r2SCAN+D3(BJ)-ATM run on C4H8N2O2Se [P-1], ε_biax = -1% in the (010) plane (remark: doubtful: the cell may not be fully relaxed) finished: orientationally averaged effective hole mass (harmonic average) = 3.491 m₀
DFT-r2SCAN run on PbGe2Cl6 [C2/m], ε_[100] = -3%, uniaxial finished: orientationally averaged effective hole mass (harmonic average) = 2.385 m₀
AM05 run on PbZn4S5 [I-4m2] finished: orientationally averaged effective hole mass (harmonic average) = 0.403 m₀
r2SCAN+D3(BJ) run on C10H10O4Te2 [P-1] finished: orientationally averaged effective hole mass (harmonic average) = 1.199 m₀
DFT-PBEsol run on CaLa2HfO6 [R-3] finished: orientationally averaged effective hole mass (harmonic average) = 1.920 m₀, median of the energy distribution of optical transitions = 8.129 eV
DFT-r2SCAN run on In2Al4P5Sb [P3m1] finished: orientationally averaged effective hole mass (harmonic average) = 0.290 m₀
PBEsol+D3 run on ordered Cd0.75Zn0.25S [P-43m] finished: orientationally averaged effective hole mass (harmonic average) = 0.289 m₀
rVV10 run on C18H16N2O4 [P-1], -2% biaxial strain in the (100) plane (remark: doubtful) finished: orientationally averaged effective hole mass (harmonic average) = 4.647 m₀
WC run on In3ScO6 [R-3] finished: orientationally averaged effective hole mass (harmonic average) = 2.145 m₀
DFT-r2SCAN run on RbBrCl2 [R-3m], (0001)-plane biaxial strain: +2%, cell clamped out of plane (remark: doubtful) finished: orientationally averaged effective hole mass (harmonic average) = 2.163 m₀
mTASK run on LaLiCdAs2 [P3m1] finished: orientationally averaged effective hole mass (harmonic average) = 0.281 m₀
DFT-r2SCAN run on Sr3CaS4 [P4/mmm] finished: orientationally averaged effective hole mass (harmonic average) = 0.555 m₀, Hill shear modulus = 36.58 GPa, isotropic Young's modulus in the Voigt–Reuss–Hill (VRH) scheme = 89.58 GPa, C11 = 100.1 GPa, C12 = 42.46 GPa
rVV10 run on C8H20AuF6N4P [C2/m], pressurized to 4 GPa (remark: doubtful) finished: orientationally averaged effective hole mass (harmonic average) = 2.507 m₀
HSE06+D3 run on C5H8NO3PS [P2_1/c] (remark: doubtful) finished: orientationally averaged effective hole mass (harmonic average) = 5.548 m₀
rVV10 run on C7H6N4Se [P-1] (remark: doubtful) finished: orientationally averaged effective hole mass (harmonic average) = 2.230 m₀
HLE17 run on Ca2Cu2ZnO2S2 [I4/mmm] (remark: doubtful) finished: orientationally averaged effective hole mass (harmonic average) = 1.086 m₀